Calculated properties

monoclinic MnTi₄S₈ (C2/m) / DFT-r2SCAN / average QTAIM atomic volume of Mn: 10.8 Å^3 / average QTAIM atomic volume of Ti: 8.9 Å^3 / average QTAIM atomic volume of S: 24.5 Å^3
La4PtTe2S (P2/m) / r2SCAN+rVV10 / cell volume per atom: 30.3 Å³ per atom
Mn(SO4)(OH)·2H2O (P21/c) / DFT-HSE06 / largest unsigned sphere-projected magnetic moment among manganese sites: 3.37 μB
monoclinic Y₆Ge₂BiTe₃ (C2/m) / r2SCAN+rVV10 / ε′(633 nm): 7.7 / optical dielectric constant (imaginary part, 633 nm): 11
monoclinic K₂Ce₂MnSe₆ (C2/m) / r2SCAN+rVV10 / distance between the nearest manganese and selenium atoms: 2.73 angstrom / distance between the nearest cerium and selenium atoms: 2.85 angstrom / distance between the nearest potassium and selenium atoms: 3.28 angstrom
tetragonal ZrCuGeP (P4/nmm) / DFT-r2SCAN / imaginary part of the interband dielectric function at 0.5 eV: 49 / imaginary part of the interband dielectric function at 0.75 eV: 38 / imaginary part of the interband dielectric function at 1 eV: 30 / imaginary part of the interband dielectric function at 1.25 eV: 21 / imaginary part of the interband dielectric function at 1.5 eV: 21 / imaginary part of the interband dielectric function at 2 eV: 20
monoclinic CaPb₂TeO₆ (P2₁/c) / DFT-r2SCAN / occupation n_6s per Pb atom: 1.9 / occupied Pb 6s band center relative to the valence band maximum: -5.61 eV / occupation n_6p per Pb atom: 1.0 / occupied Pb 6p band center relative to the valence band maximum: -2.78 eV / occupation n_5s per Te atom: 0.7 / occupied Te 5s band center relative to the valence band maximum: -9.30 eV
trigonal SmTbO₂Se (P3m1) / DFT-r2SCAN / effective hole mass parallel to the ab plane: 0.59 mₑ / c-axis hole effective mass: 3.7 mₑ
tetragonal NaAmNb₄O₁₂ (I4/mmm) / DFT-r2SCAN / Bader partial charge averaged over Na sites: 0.91 e / Bader partial charge averaged over Am sites: 2.16 e / Bader partial charge averaged over Nb sites: 2.93 e / Bader partial charge averaged over O sites: -1.23 e
rhombohedral alite (tricalcium silicate) / DFT-r2SCAN / occupation n_3p per Si atom: 0.9 / occupied Si 3p band center relative to the valence band maximum: -3.86 eV / occupation n_2p per O atom: 5.3 / occupied O 2p band center relative to the valence band maximum: -1.98 eV
rhombohedral antimony arsenide (R3̄m) / r2SCAN+rVV10 / absorption cross section per unit volume of a small sphere in water from 400 to 700 nm: 7.3 μm²/μm³ / absorption cross section per unit volume of a small sphere in water from 700 to 1350 nm: 2.8 μm²/μm³
tetragonal dicesium disulfide (P4₁2₁2) / r2SCAN+rVV10 / m*_DOS (electrons): 5.1 mₑ / effective density of states in the conduction band at 300 K: 2.9e+20 cm^-3 / gap to the next-higher conduction band: 0.00 eV / effective mass (holes): 3.4 mₑ / hole density-of-states effective mass: 2.9 mₑ / effective valence band density of states (300 K): 1.2e+20 cm^-3